First-principles data

| crystal | symmetry | method | result |
|---|---|---|---|
| orthorhombic Sn2GaInSr3 | Imm2 | r2SCAN | elastic modulus c11 89.6 GPa; elastic modulus c12 16.5 GPa; elastic modulus c13 21.4 GPa; elastic modulus c22 63.8 GPa; elastic modulus c23 17.2 GPa; elastic modulus c33 82.4 GPa |
| WPd7Pt4 | P-1 | r2SCAN | W 5d PDOS at E_F (states/eV/W atom) 0.80; Pd 4d PDOS at E_F (states/eV/Pd atom) 0.72; Pt 5d PDOS at E_F (states/eV/Pt atom) 1.07 |
| tetragonal ScNiLiF6 | P4_2nm | r²SCAN+U | electron effective mass in the ab plane 5.6 m0; m_e* along c 11 m0 |
| tetragonal ZnNbTi | P4/nmm | r2SCAN | plasma energy 4.39 eV; rms electron group velocity at E_F 4.15 ×10⁵ m/s; product of resistivity and mean free path 11.0 ×10⁻¹⁶ Ω m²; lowest plasma frequency ω_p 3.05 eV; highest plasma frequency ω_p in any direction 4.92 eV; ρ_0λ along the best axis 8.87 ×10⁻¹⁶ Ω m² |